formula, symmetry, case, functional, remark, result
CuAu-I ordered InGaAs2, P-4m2, "interstitial H next to interstitial H, In and Ga in alternate (001) planes (the real alloy is mostly random), charge 0, Cs symmetry, atom: one of the defect's two H, with 1 H as neighbours", DFT (r2SCAN), -, "largest eigenvalue of the on-site force-constant matrix (all other atoms held fixed) 33.4 eV/Å²; on-site IFC (intermediate axis, other atoms fixed) 0.72 eV/Å²; self-force constant along the softest principal axis with the rest of the lattice frozen 0.67 eV/Å²; EZP(H) − EZP(D) in the harmonic approximation 53 meV"
a Ge dangling bond (backed by three Ge) near the interface of Al2O3 on Ge(001), -, "0.6 Å into the Ge from interface 2, the lower (001) face of Ge against Al2O3, total charge 0, reaction: among the atoms of Ge• + HCl, a step that breaks O-Al, Al-Cl, O-H and Al-Cl and forms Ge-Cl, Ge-H and Al-O", LC-ωPBE, one path at one site in one model; a more direct path may be much lower; not checked against measurements, forward activation energy 2.83 eV; barrier height for the reverse reaction 0.74 eV
tetragonal SrTiO3, -, "Re_Ti, charge 0, spin 3/2, about C4h symmetry, nucleus: O with 1 Ti at 1.93 Å, 1 Re at 1.99 Å and 4 Sr at 2.78 to 2.80 Å, 1.99 Å from the atom with the most spin, mean of 6 alike", hybrid DFT (HSE06), some of the distortion may be the host's own, ¹⁷O A-tensor eigenvalue of smallest magnitude -1.27 MHz; intermediate-magnitude principal value of the ¹⁷O hyperfine tensor -1.31 MHz; ¹⁷O A-tensor eigenvalue of largest magnitude 4.93 MHz; core correction A1c to the ¹⁷O Fermi-contact hyperfine coupling 2.37 MHz
"first transition structure for scission of the W-O bond of WO2(OH)-OWO2OH, a molecular model of WO3, by the F⁻ ion in water", -, "1 further explicit water, etchant at 1 mol/L, a path on which the metal first binds the new group; at this point: W-F forms and H transfer", B3LYP-D4/C-PCM, -, W–O(leaving group) distance 1.839 Å; abs(ν_imag) 59 cm⁻¹; length of the partially formed W-F bond 3.030 Å; attack angle relative to the bond to the leaving group 76 °